Computed values

[HISS] Ag6Pt7 (R-3m, rhombohedral) (remark: doubtful): mean density of states in a window of roughly ±0.4 eV centred on E_F = 0.334 states/eV per atom
[DFT-r2SCAN] Pd2PtZr(0 0 1) (Cmcm, orthorhombic), 9.2 Å thick film: mean density of states in a window of roughly ±0.2 eV centred on E_F = 0.281 states/eV per atom
[DFT-HSE06] CsRb4Br5 (Immm), (100) surface, 9.8 Å film: mean nearest-neighbour distance = 3.384 angstrom, film thickness measured between the outermost atomic centers = 7.467 angstrom, min. internuclear distance = 3.331 angstrom
[DFT-r2SCAN] AgCKO3 (Ibca, orthorhombic), Ga atom occupying a C lattice site (Ga_C), 1 out of 4: substitution energy = 2.58 eV
[vdW-DF-cx] Ba6NNa16 (Im-3m, cubic), neutral Na vacancy defect (v_Na) (6-fold site), relative to the pure elements, supercell of 46 atoms (remark: doubtful: it includes the strain energy of another functional's geometry): formation energy = 0.82 eV
[DFT-PBEsol] Br4CsLi2Rb (Imm2, orthorhombic): G_Hill = 7.15 GPa, modulus of elasticity (Hill average) = 18.73 GPa, maximum phonon frequency at Γ (simulation cell) = 369.2 1/cm, alloy formation enthalpy from the Immm parent compounds RbLiBr2 and CsLiBr2 = 2.515 meV atom⁻¹, longitudinal sound velocity v_l (polycrystalline) = 2.686 km s⁻¹
[DFT-r2SCAN] Ba2PdSn6(10-10) (P-3m1, trigonal), 17.8 Å thick film: mean density of states in a window of roughly ±0.2 eV centred on E_F = 0.325 states/eV per atom
[r2SCAN+SOC] MnNb6Rh (Pm-3, cubic), Au atom occupying a Rh lattice site (Au_Rh), 1 out of 4: substitution energy = 0.49 eV
[DFT-r2SCAN] Ba2InMg6 (C2/m, monoclinic): mean density of states in a window of roughly ±0.4 eV centred on E_F = 0.572 states/eV per atom
[vdW-DF2] Hf2Si (P-62m): mean density of states in a window of roughly ±0.2 eV centred on E_F = 0.483 states/eV per atom
[DFT-r2SCAN] Zr2C, (001) film, about 9 Å thick: E_vac − E_F = 3.53 eV
[BLYP] V3WCo4Ge4 (Pm) (remark: doubtful: it includes the strain energy of another functional's geometry): ΔE_f = -0.04 eV/atom
[DFT (LDA)] K2S2O5 (P21/m), (010) surface, 9.2 Å film: ionization potential (IP) = 5.69 eV
[r2SCAN+D3(BJ)] S4ScTa (P2/m, monoclinic), Bi atom occupying a S lattice site (Bi_S) (next to 2 Sc and 1 Ta), 1 out of 16: a-axis length = 6.013 angstrom, b lattice parameter = 3.440 angstrom, unit-cell parameter c = 6.304 angstrom, average of the 3 shortest interatomic distances from the doping site = 3.096 angstrom, change in cell volume per atom = 3.177 %
[DFT-r2SCAN] Ga2NbV2 (C2/m, monoclinic), neutral Nb vacancy defect (Va_Nb), simulation box of 30 atoms: mean density of states in a window of roughly ±0.4 eV centred on E_F = 0.683 states/eV per atom
[DFT-r2SCAN] Pd6Pt2In (Immm): ΔE_f = -0.25 eV/atom
[PET-MAD-S 1.6 (machine-learned potential)] Hf4InC2As (P-6m2): lowest ω_opt(Γ) (< 0 if imaginary) = 57.88 1/cm
[r2SCAN-L] Sr2PdGa3 (P-6m2): mean density of states in a window of roughly ±0.2 eV centred on E_F = 0.644 states/eV per atom
[DFT-PBEsol] Cu10Sn3 (P63/m), Mn substituting for Cu (site 1 of 4), 1 in 20: substitution energy = 0.73 eV
[LDA+U] CrCs2F6Na(1 1 0) (Fm-3m, cubic), 6.1 Å thick film: largest single-site spin moment (m_max) = 2.817 μB
[DFT-r2SCAN] F4Zr, neutral F vacancy defect (v_F) in a sheet, simulation box of 40 atoms: ionization potential (IP) = 3.82 eV
[PBEsol+DMFT] Ga2MnRhRu2 (C2/m, monoclinic) (remark: not the ground state): maximum long-time d-shell magnetic moment in the paramagnetic phase = 3.315 μB, largest instantaneous d-electron local moment = 3.543 μB
[DFT-PBEsol] AsCsF4(1 0 0) (C2, monoclinic), 7.6 Å thick film: electron affinity χ = 2.15 eV
[DFT-r2SCAN] Cl6Cs2MnTl(1 1 0) (Fm-3m, cubic), 7.5 Å thick film: electron affinity χ = 5.55 eV
[BEEF-vdW] AuCaNSr (P21/m, monoclinic), Pb atom occupying a Ca lattice site (Pb_Ca), 1 out of 8 (remark: doubtful: the moment doesn't fit the electron count, so bands are partly filled on this k-mesh): net spin magnetization integrated over the cell = 0.887 μB, largest single-site spin moment (m_max) = 0.213 μB
[DFT (LDA)] L12 Pt3Ti, Sc atom occupying a Pt lattice site (Sc_Pt), Sc doping level: 16.7%: mean density of states in a window of roughly ±0.4 eV centred on E_F = 0.794 states/eV per atom
[DFT-r2SCAN] Sc7Si2Te2 (Imm2, orthorhombic), Ga atom occupying a Si lattice site (Ga_Si), 1 out of 6: substitution energy = 0.40 eV
[DFT (LDA)] VMoC (P3m1): mean density of states in a window of roughly ±0.4 eV centred on E_F = 0.501 states/eV per atom
[DFT-PBEsol] O5VY2 (C2/c, monoclinic), Sb atom occupying a vanadium lattice site (Sb_V), 1 out of 4: substitution energy = 2.89 eV
[DFT-HSE06] ordered AlAs0.6Sb0.4 (Cm, monoclinic): calculated largest spacing between adjacent energy levels near the Fermi level = 1.328 eV, calculated occupied-unoccupied gap = 1.328 eV
[DSH] Li2CaMgCl6 (R3), Zn substituting for Mg, 1 in 4: calculated largest spacing between adjacent energy levels near the Fermi level = 8.414 eV, calculated occupied-unoccupied gap = 8.414 eV
[DFT-r2SCAN] Hf2Zn2Ga (Cmmm), (110) surface, 8.0 Å film: E_vac − E_F = 3.80 eV